Computed values

- LaNbO4 (Cmc21), (010) surface, 14.6 Å film: DFT-HSE06 ionization energy 7.1 eV
- delafossite ScAgO2 (R-3m), (11-20) surface, 9.6 Å film: DFT-HSE06 ionization energy 5.6 eV
- In2K3Br5 (I4/mmm), (110) slab, 13.0 Å slab: DFT-HSE06 ionization energy 5.1 eV
- Al2InAs3 (Cmc21), (100) slab, 12.3 Å slab: DFT-r2SCAN ionization energy 5.6 eV
- Pb2Bi2S5 (P-3m1), sheet, 1 layer: LAK ionization energy 6.4 eV
- CdCl2-type nickel dioxide, atomically thin sheet, 2 layers thick: LAK ionization energy 8.8 eV
- Bi5SbS3Te6 (Cm), atomically thin sheet, 2 layers thick: DFT (LDA) (remark: doubtful) ionization energy 5.0 eV
- ZnNa2PH (P21/m), (100) slab, 12.0 Å slab: DFT (LDA) ionization energy 2.2 eV
- InSb3S6 (Cmc21), sheet, 1 layer: sX-LDA ionization energy 6.4 eV
- Hg2Cd2MgTe5 (R3m), (11-20) slab, 4.6 Å slab: r2SCAN+D4 ionization energy 5.5 eV
- Fr2HCl (R-3m), (11-20) slab, 14.2 Å slab: DFT-HSE06 ionization energy 4.0 eV
- MoZnF6 (R-3), (11-20) slab, 5.2 Å slab: DFT-r2SCAN ionization energy 6.4 eV
- AlInBSb3 (Cm), (010) slab, 8.3 Å slab: DFT (LDA) ionization energy 4.9 eV
- AlGa3BAs5 (Imm2), (100) slab, 3.8 Å slab: DFT-HSE06 ionization energy 5.5 eV
- TiBaS4 (C2/c), (001) slab, 11.1 Å slab: DFT-r2SCAN ionization energy 5.4 eV
- AuCuCs2Cl6 (I4/mmm), (100) slab, 14.2 Å slab: DFT-PBEsol ionization energy 5.9 eV
- GaIn2P2Sb (Imm2), (010) slab, 12.5 Å slab: r2SCAN+D3(BJ) ionization energy 4.8 eV
- LaTlSSe (R3m), (11-20) surface, 10.7 Å film: DFT (LDA) ionization energy 4.5 eV
- AlIn3P4 (R-3m), (11-20) slab, 3.8 Å slab: r2SCAN+D4 ionization energy 4.7 eV
- Cd3S2Te (P63mc), (10-10) surface, 11.1 Å film: DFT-r2SCAN ionization energy 5.4 eV
- GaInNAs (Pmc21), (110) slab, 16.4 Å slab: DFT (LDA) ionization energy 5.2 eV
- Al2BAs3 (Imm2), (010) surface, 5.7 Å film: LAK ionization energy 4.7 eV
- Ga4InAs2Sb3 (R3m), (11-20) slab, 4.3 Å slab: DFT-HSE06 ionization energy 5.4 eV
- Sn4TeS7, sheet: HISS+SOC (remark: doubtful) ionization energy 6.9 eV